Calculated properties

surface-bound CH3CH2CH2C on aluminum-terminated Ni2Al3(10-11) / rev-vdW-DF2 (remark: this method missed its lab check) / formation energy referenced to gas-phase CH4 and H2 2.05 eV
SiHCl2 adsorbed on Ru/Si-terminated CsCl-type RuSi(110) precovered with 2.1 tmm per nm², 0.97 nm² cell, tmm: trimethylenemethane / RPBE//rev-vdW-DF2 (remark: the same calculation in rev-vdW-DF2 missed its lab check on clean surfaces) / energy of formation from HCl(g), SiH4(g) and H2(g) -1.92 eV / ΔΔE_ads vs. clean surface (positive = weaker binding) 0.24 eV
near-interfacial H_i defect in an a-La2O3/a-SiO2 stack, 4.2 Å from interface 1 in a-SiO2, bonded to 1 O for q = +1 and to 1 Si for q = -1, EF at the VBM of a-La2O3, relative to H2 molecules / HISS (remark: one site in one model; not converged with the cell's size; its depth differs with its charge; not checked against measurements) / E^f (q = +1) -2.60 eV
Zr(MeCp)(CH3) adsorbed on Si-terminated ZrSi2(021) (axes c < a < b) / r2SCAN+rVV10//rev-vdW-DF2 (remark: the same calculation in rev-vdW-DF2 missed its lab check) / E_form (ref. Zr(s), CH4(g), H2(g)) 4.47 eV
O interstitial defect in the vicinity of the orthorhombic HfO2(100)/a-SiO2 interface, 0.1 Å into the orthorhombic HfO2 from interface 1, bonded to 1 Hf + 1 O at charge +1, bonded to 1 Hf + 1 Si at charge -2, Fermi level at the VBM of orthorhombic HfO2, against O2 molecules / HSE06 (remark: one site in one model; not checked against measurements) / E^f (q = +1) -0.81 eV / E^f (q = 0) 0.94 eV / E^f (q = -1) 3.75 eV / E^f (q = -2) 5.28 eV
OH on the methylcyclopentadienyl-modified Rh(111) slab (initial MeCp surface density 1.9 per nm²), slab cell with a surface area of 1.57 nm² / rev-vdW-DF2 (remark: this method missed its lab check on clean surfaces) / formation energy referenced to gas-phase H2O and H2 -0.02 eV
Si vacancy close to the SiO2/strained Si0.75Ge0.25(110) interface (in-plane lattice constant of Si), in Si0.75Ge0.25, 6.5 Å off interface 2, site with 2 Ge and 2 Si bonds, EF − E_VBM(Si0.75Ge0.25) = 0, Si as reservoir / HISS (remark: one site in one model; a nearby site is lower; a lower state of another sort isn't counted; not checked against measurements) / E^f (q = -2) 5.96 eV
CCHCCC on Al/Ru-terminated RuAl(110) / RPBE//rev-vdW-DF2 (remark: the same calculation in rev-vdW-DF2 missed its lab check) / formation energy referenced to gas-phase CH4 and H2 8.49 eV